First-principles data

Sr3WTe5 [Pmmm]
functional: DFT (r2SCAN)
volumetric mass density: 5.91 g cm⁻³
ΔE vs. competing phases: 308 meV per atom
cohesive energy (E_coh): 3.84 eV per atom
total density of states (TDOS) at E_F: 0.47 per eV per atom

Ti₂GeO₃ [P4/mmm]
functional: r2SCAN+U
volumetric mass density: 4.63 g cm⁻³
ΔE vs. competing phases: 353 meV per atom
total density of states (TDOS) at E_F: 0.43 per eV per atom

TaNb2Te5 [C2/m]
functional: r2SCAN+rVV10
volumetric mass density: 8.01 g cm⁻³
ΔE vs. competing phases: 34 meV per atom
cohesive energy (E_coh): 4.78 eV per atom
total density of states (TDOS) at E_F: 0.55 per eV per atom

Cu₃YO₃ [P2/c]
functional: DFT (r2SCAN)
volumetric mass density: 5.73 g cm⁻³
ΔE vs. competing phases: 43 meV per atom
cohesive energy (E_coh): 5.15 eV per atom

Ba2Sm2ZnMn2FeO10 [P-4m2]
functional: r2SCANh
volumetric mass density: 6.77 g cm⁻³

Ta₃C [C2/m]
functional: DFT (r2SCAN)
volumetric mass density: 15.37 g cm⁻³
ΔE vs. competing phases: 65 meV per atom
cohesive energy (E_coh): 8.33 eV per atom
total density of states (TDOS) at E_F: 0.46 per eV per atom

IrRuO₅ [P2₁/c]
functional: r2SCAN+rVV10
volumetric mass density: 8.46 g cm⁻³
ΔE vs. competing phases: 39 meV per atom
cohesive energy (E_coh): 5.01 eV per atom
total density of states (TDOS) at E_F: 0.33 per eV per atom

Hg₂CaO₃ [C2/m]
functional: DFT (r2SCAN)
volumetric mass density: 7.81 g cm⁻³
ΔE vs. competing phases: 33 meV per atom
cohesive energy (E_coh): 3.30 eV per atom

TcMoBr₇ [P2₁/m]
functional: r2SCAN+rVV10
volumetric mass density: 4.84 g cm⁻³
ΔE vs. competing phases: 3 meV per atom
cohesive energy (E_coh): 3.21 eV per atom

OsTh₂Te [P6₃/mmc]
functional: r2SCAN+rVV10
volumetric mass density: 11.21 g cm⁻³
ΔE vs. competing phases: -48 meV per atom
cohesive energy (E_coh): 6.89 eV per atom
total density of states (TDOS) at E_F: 0.29 per eV per atom

ScC3Bi4 [R3m]
functional: r2SCAN+rVV10
volumetric mass density: 8.14 g cm⁻³
ΔE vs. competing phases: 63 meV per atom
cohesive energy (E_coh): 4.84 eV per atom
total density of states (TDOS) at E_F: 0.18 per eV per atom

ZnSrSb₃ [C2/m]
functional: DFT (r2SCAN)
volumetric mass density: 5.75 g cm⁻³
ΔE vs. competing phases: 144 meV per atom
cohesive energy (E_coh): 2.59 eV per atom
total density of states (TDOS) at E_F: 0.34 per eV per atom

RuTlO₄ [P2₁/c]
functional: r2SCAN+U
volumetric mass density: 8.43 g cm⁻³
ΔE vs. competing phases: 49 meV per atom

CrMo₂V [P3̄m1]
functional: DFT (r2SCAN)
volumetric mass density: 8.62 g cm⁻³
ΔE vs. competing phases: 89 meV per atom
cohesive energy (E_coh): 4.86 eV per atom
total density of states (TDOS) at E_F: 0.47 per eV per atom

MgCu₂GeSe₄ [Pmn2₁]
functional: r2SCAN+rVV10
volumetric mass density: 5.02 g cm⁻³
cohesive energy (E_coh): 3.68 eV per atom

Au2CmBr5 [P-1]
functional: r2SCAN+rVV10
volumetric mass density: 7.30 g cm⁻³
ΔE vs. competing phases: 95 meV per atom
cohesive energy (E_coh): 3.39 eV per atom